First-principles data

* LuInO3 in R-3, (0001) surface, 9.8 Å film: DFT-r2SCAN electron affinity χ 1.31 eV
* Cd1 Hg2 Te3, (010) film, thickness ≈ 14 Å, indexed as {110} in the underlying cubic cell, Se substituted for the outermost Te: RPBE electron affinity χ 4.64 eV
* rutile SnO2 in P42/mnm, (100) face, 9.7 Å slab: r2SCAN+D3(BJ) electron affinity χ 6.19 eV; vs lab value: SnO2 (P42/mnm): electron affinity 4.3 eV
* Ge1 O4 Si1 in Cmmm, (010) face, 12.4 Å slab: DFT-HSE06 electron affinity χ 5.23 eV
* C1 In2 O1 in R3m, (11-20) face, 5.5 Å slab: DFT-r2SCAN electron affinity χ 4.77 eV
* Mo1 S1 Se1, sheet: DFT-r2SCAN electron affinity χ 4.21 eV
* As1 B1 In1 N1 in R3m, (11-20) face, 3.5 Å slab: DFT-PBEsol electron affinity χ 3.51 eV
* SnGeO4 in P-421m, (100) surface, 6.9 Å film: RPBE electron affinity χ 5.95 eV
* Al1 Ga1 P1 Sb1 in P3m1, (11-20) face, 8.2 Å slab: PBE+D3(BJ) electron affinity χ 3.82 eV
* Mg1 O3 Zn2 in Imm2, (010) face, 9.7 Å slab: DFT-r2SCAN electron affinity χ 4.07 eV
* Ga1 In1 Se1 Te1 in P3m1, sheet, thickness 1 layer: HSE06@PBE (remark: doubtful) electron affinity χ 4.20 eV
* CsKBr2 in R-3m, (11-20) surface, 9.9 Å film: DFT-PBEsol electron affinity χ 1.69 eV
* Os1 Se2, (001) film, approximately 9 Å thick, with Te on the outermost Se sites: DFT-PBE electron affinity χ 4.24 eV
* Bi1 Sb1 Se2 Te1 in R3m, sheet, thickness 1 layer: SCAN electron affinity χ 4.72 eV
* zinc-blende FeN, (110) face, 5.9 Å slab: DFT (LDA) (remark: doubtful) electron affinity χ 5.39 eV
* zinc-blende CdTe, (110) face, 18.4 Å slab: HSE06@PBE electron affinity χ 3.78 eV; vs lab value: CdTe (zinc blende, F-43m): electron affinity 4.3 eV
* SnO in Pmn21, sheet, 1 layer: PBE+D3 electron affinity χ 2.82 eV; vs lab value: SnO (P4/nmm): electron affinity 3.8 eV (printed film about 4 nm thick, UPS)
* Cd1 Pb1 Te2 in R-3m, (11-20) face, 9.0 Å slab: DFT (LDA) electron affinity χ 4.53 eV
* Al2GaNP2 in P3m1, (11-20) surface, 7.3 Å film: DFT-PBEsol electron affinity χ 4.26 eV
* shcherbinaite (V2O5), (010) face, 17.5 Å slab: DFT-PBEsol electron affinity χ 5.63 eV; vs lab value: V2O5 (Pmmn): electron affinity 6.46 eV
* Mg1 O2 Sr1 in Pnma, (001) face, 5.4 Å slab: DFT-PBEsol electron affinity χ 2.83 eV
* O3 S1 Sc4 Se2 in C2, (100) face, 8.8 Å slab: DFT (LDA) (remark: doubtful: the cells may differ in a second way, such as a distortion that only some of them made, so their differences needn't come from the stated change) electron affinity χ 4.64 eV
* As1 I6 Sb1 in R3, sheet, thickness 1 layer: revPBE+D3(BJ) electron affinity χ 3.84 eV
* cubic V4GaS8, (001) face, 4.8 Å slab: DFT-PBEsol electron affinity χ 5.21 eV